Simulation summary

| compound | system | functional | remark | result |
|---|---|---|---|---|
| amorphous SiO₂ with 4.1 OH/nm² | reaction CH3O3S* + H2O → MeSO3H + OH* at a full inhibitor layer of methanesulfonic acid (bound by MeSO3H + OH* → CH3SO3* + H2O; 3.4 per nm²), 1.45 nm² cell, gas at 10 Pa | transition-state theory on optB88-vdW//r²SCAN+rVV10 | r2SCAN+rVV10 missed its lab check on layers' densities and losses; one patch of a glass that a learned potential made; the loss may only thin the layer; the slab has a lower form | lg(r_net / s⁻¹) per site, competing pathways excluded, T = 150 °C -4.8; lg(r_net / s⁻¹) per site, competing pathways excluded, T = 250 °C -3.9; lg(r_net / s⁻¹) per site, competing pathways excluded, T = 350 °C -3.3; lg(r_net / s⁻¹) per site, competing pathways excluded, T = 450 °C -2.9 |
| RuF₃/RuAl(100) (Al termination, CH₃ precoverage 5.6 nm⁻²) | 1.07 nm² cell | rev-vdW-DF2 | this method missed its lab check on clean surfaces; the layer rearranges into a higher form than its reference, and a lower one may exist | adsorption energy ΔE_ads (exothermic negative) -6.97 eV |